amorphous In-Ga-Zn oxide (In:Ga:Zn = 5:1:3), In atom (bonded to 6 O at 2.14 to 2.45 Å), defect-free, quenched sample 4
functional: r2SCAN with semicore states
remark: such values missed their lab check, which had only other elements; a learned potential made the glass
¹¹⁵In nuclear quadrupole coupling constant (C_Q): -91 MHz

amorphous In-Ga-Zn oxide (In:Ga:Zn = 2:1:1), In atom (bonded to 6 O at 2.08 to 2.37 Å), defect-free, quenched sample 5
functional: LAK on r2SCAN geometries
remark: such values missed their lab check, which had only other elements; a learned potential made the glass
¹¹⁵In nuclear quadrupole coupling constant (C_Q): 177 MHz

InGaZnO4 (amorphous, quench rate = 3 K/ps), In atom (bonded to 6 O at 2.01 to 2.29 Å), pristine structure from quench run 8
functional: r2SCAN with semicore states
remark: such values missed their lab check, which had only other elements; a learned potential made the glass
¹¹⁵In nuclear quadrupole coupling constant (C_Q): -323 MHz

a-In–Ga–Zn–O with cation ratio In:Ga:Zn = 1:1:2, In atom (bonded to 5 O; 2.95 Å from the defect) at an O vacancy holding two H (charge 0; as two H on metals; the missing O was bonded to 1 In and 3 Zn; nearest metals Zn at 1.8 Å, In at 2.1 Å, Zn at 2.1 Å, Zn at 2.6 Å and Zn at 3.5 Å)
functional: HSE06 on r2SCAN geometries
remark: such values missed their lab check, which had only other elements; a learned potential made the glass
¹¹⁵In nuclear quadrupole coupling constant (C_Q): 261 MHz

amorphous In-Ga-Zn oxide (In:Ga:Zn = 3:1:1), In atom (with a share of the trapped electrons; neighbours O at 2.10, 2.16, 2.16, 2.18 and 2.52 Å; nearest metal Ga at 3.19 Å; 2.14 Å from the defect) at an O vacancy (charge 0; the missing O was bonded to 3 In and 1 Ga; nearest metals In at 2.1 Å, In at 2.1 Å, Ga at 2.2 Å, In at 2.4 Å and In at 2.6 Å)
functional: LAK on r2SCAN geometries
remark: such values missed their lab check, which had only other elements; a learned potential made the glass; it may ionize in a larger cell
¹¹⁵In nuclear quadrupole coupling constant (C_Q): -167 MHz
η (EFG): 0.77

a-In–Ga–Zn–O with cation ratio In:Ga:Zn = 4:2:3, In atom (bonded to 6 O; 2.98 Å from the defect) at interstitial H (charge -1; as H on metal; nearest metals Zn at 1.6 Å, In at 2.1 Å, In at 2.9 Å, In at 3.0 Å and In at 3.1 Å)
functional: HSE06 on r2SCAN geometries
remark: such values missed their lab check, which had only other elements; a learned potential made the glass; usually not the lowest form at this charge
¹¹⁵In nuclear quadrupole coupling constant (C_Q): 164 MHz

amorphous In2O3, In atom (bonded to 5 O and 1 H; to 5 O without the defect; 2.21 Å from the defect) at an O vacancy holding one H (charge +1; as H on metal; the missing O was bonded to 4 In; nearest metals In at 2.0 Å, In at 2.5 Å, In at 2.6 Å, In at 3.0 Å and In at 3.7 Å)
functional: LAK on r2SCAN geometries
remark: such values missed their lab check, which had only other elements; a learned potential made the glass
¹¹⁵In nuclear quadrupole coupling constant (C_Q): 317 MHz

a-In–Ga–Zn–O with cation ratio In:Ga:Zn = 5:1:6, In atom (bonded to 5 O and 1 H; to 5 O without the defect; 2.36 Å from the defect) at an O vacancy holding two H (charge 0; as two H on metals; the missing O was bonded to 3 In; nearest metals In at 2.0 Å, In at 2.4 Å, In at 2.5 Å, In at 2.6 Å and In at 3.1 Å)
functional: r²SCAN
remark: such values missed their lab check, which had only other elements; a learned potential made the glass; includes a lasting rearrangement of the glass
¹¹⁵In nuclear quadrupole coupling constant (C_Q): -262 MHz
η (EFG): 0.52

amorphous In-Zn oxide (In:Zn = 1:2), In atom (bonded to 6 O; 3.76 Å from the defect) at an O vacancy holding one H (charge -1; as H on metal; the missing O was bonded to 4 In; nearest metals In at 1.9 Å, In at 2.2 Å, In at 2.3 Å, In at 2.7 Å and Zn at 2.9 Å)
functional: HSE06 on r2SCAN geometries
remark: such values missed their lab check, which had only other elements; a learned potential made the glass; it may ionize in a larger cell; metals trap two of the electrons, and in HSE06 such forms are almost never as stable as charge +1
¹¹⁵In nuclear quadrupole coupling constant (C_Q): 351 MHz

amorphous indium-gallium oxide (3:1 In:Ga), In atom (bonded to 6 O; 3.86 Å from the defect) at interstitial H (charge +1; as a hydroxyl; nearest metals In at 2.6 Å, In at 2.6 Å, Ga at 2.8 Å, In at 2.8 Å and In at 3.2 Å)
functional: HSE06 on r2SCAN geometries
remark: such values missed their lab check, which had only other elements; a learned potential made the glass; includes a lasting rearrangement of the glass; the sign means little, as η is near 1
¹¹⁵In nuclear quadrupole coupling constant (C_Q): -119 MHz

amorphous In-Ga-Zn oxide (In:Ga:Zn = 1:2:1), In atom (bonded to 5 O; 2.94 Å from the defect) at an O vacancy (charge +2; the missing O was bonded to 2 In and 1 Ga; nearest metals Ga at 2.0 Å, In at 2.0 Å, In at 2.9 Å, In at 3.4 Å and Ga at 3.5 Å)
functional: HSE06 on r2SCAN geometries
remark: such values missed their lab check, which had only other elements; a learned potential made the glass; includes a lasting rearrangement of the glass; the sign means little, as η is near 1
¹¹⁵In nuclear quadrupole coupling constant (C_Q): 139 MHz

a-In–Ga–Zn–O with cation ratio In:Ga:Zn = 4:1:1, In atom (bonded to 5 O; 3.89 Å from the defect) at an O vacancy holding two H (charge +2; as one H on metal and a hydroxyl; the missing O was bonded to 3 In and 1 Ga; nearest metals In at 2.2 Å, In at 2.2 Å, In at 2.3 Å, Ga at 2.4 Å and In at 3.1 Å)
functional: LAK on r2SCAN geometries
remark: such values missed their lab check, which had only other elements; a learned potential made the glass
¹¹⁵In nuclear quadrupole coupling constant (C_Q): -110 MHz

amorphous indium-zinc oxide (5:1 In:Zn), In atom (with a share of the trapped electrons; neighbours O at 2.16, 2.22, 2.26, 2.26 and 2.34 Å; nearest metal Zn at 3.12 Å; 5.85 Å from the defect) at interstitial H (charge -1; as a hydroxyl; nearest metals In at 2.6 Å, In at 2.7 Å, In at 2.8 Å, In at 2.9 Å and In at 2.9 Å)
functional: LAK on r2SCAN geometries
remark: such values missed their lab check, which had only other elements; a learned potential made the glass; it may ionize in a larger cell; metals trap two of the electrons, and in HSE06 such forms are almost never as stable as charge +1; includes a lasting rearrangement of the glass
¹¹⁵In nuclear quadrupole coupling constant (C_Q): -122 MHz
η (EFG): 0.51

amorphous In-Ga-Zn oxide (In:Ga:Zn = 2:2:1), In atom (bonded to 6 O at 2.14 to 2.30 Å), defect-free, quenched sample 1
functional: r²SCAN
remark: such values missed their lab check, which had only other elements; a learned potential made the glass
¹¹⁵In nuclear quadrupole coupling constant (C_Q): 137 MHz
η (EFG): 0.83

amorphous indium-zinc oxide (1:3 In:Zn), In atom (bonded to 5 O and 1 H; to 5 O without the defect; 1.89 Å from the defect) at an O vacancy holding one H (charge -1; as H on metal; the missing O was bonded to 2 In and 2 Zn; nearest metals Zn at 1.8 Å, In at 2.0 Å, In at 2.3 Å, Zn at 2.4 Å and Zn at 3.3 Å)
functional: LAK on r2SCAN geometries
remark: such values missed their lab check, which had only other elements; a learned potential made the glass; it may ionize in a larger cell; metals trap two of the electrons, and in HSE06 such forms are almost never as stable as charge +1
¹¹⁵In nuclear quadrupole coupling constant (C_Q): 151 MHz

a-In–Ga–Zn–O with cation ratio In:Ga:Zn = 3:2:1, In atom (with a share of the trapped electrons; neighbours O at 2.04, 2.21, 2.39 and 2.39 Å; H at 1.89 Å; nearest metal Ga at 2.68 Å; 1.74 Å from the defect) at an O vacancy holding one H (charge -1; as H on metal; the missing O was bonded to 3 In and 1 Ga; nearest metals Ga at 1.6 Å, In at 1.7 Å, In at 2.3 Å, In at 2.5 Å and Ga at 3.7 Å)
functional: r²SCAN
remark: such values missed their lab check, which had only other elements; a learned potential made the glass; it may ionize in a larger cell; metals trap two of the electrons, and in HSE06 such forms are almost never as stable as charge +1; the sign means little, as η is near 1
¹¹⁵In nuclear quadrupole coupling constant (C_Q): -225 MHz
η (EFG): 0.98

a-In–Ga–Zn–O with cation ratio In:Ga:Zn = 1:4:1, In atom (bonded to 6 O; to 5 O without the defect; 2.92 Å from the defect) at interstitial H (charge -1; as a hydroxyl; nearest metals Ga at 2.4 Å, Ga at 2.5 Å, In at 2.6 Å, Ga at 2.7 Å and In at 2.9 Å)
functional: r²SCAN
remark: such values missed their lab check, which had only other elements; a learned potential made the glass; metals trap two of the electrons, and in HSE06 such forms are almost never as stable as charge +1; includes a lasting rearrangement of the glass
¹¹⁵In nuclear quadrupole coupling constant (C_Q): 190 MHz
η (EFG): 0.79

amorphous In-Ga-Zn oxide (In:Ga:Zn = 3:1:2), In atom (bonded to 6 O; to 5 O without the defect; 2.68 Å from the defect) at interstitial H (charge -1; as a hydroxyl; nearest metals Zn at 2.4 Å, Zn at 2.4 Å, In at 2.6 Å, In at 2.7 Å and In at 2.9 Å)
functional: LAK on r2SCAN geometries
remark: such values missed their lab check, which had only other elements; a learned potential made the glass; the structure isn't a minimum in HSE06; it may ionize in a larger cell; metals trap two of the electrons, and in HSE06 such forms are almost never as stable as charge +1; includes a lasting rearrangement of the glass
¹¹⁵In nuclear quadrupole coupling constant (C_Q): -158 MHz

a-In–Ga–Zn–O with cation ratio In:Ga:Zn = 2:1:2, In atom (bonded to 5 O; 2.93 Å from the defect) at an O vacancy (charge 0; the missing O was bonded to 2 In and 2 Zn; nearest metals Zn at 1.8 Å, In at 1.9 Å, Zn at 2.2 Å, In at 2.5 Å and In at 2.9 Å)
functional: r²SCAN
remark: such values missed their lab check, which had only other elements; a learned potential made the glass; it may ionize in a larger cell
¹¹⁵In nuclear quadrupole coupling constant (C_Q): 93 MHz
η (EFG): 0.76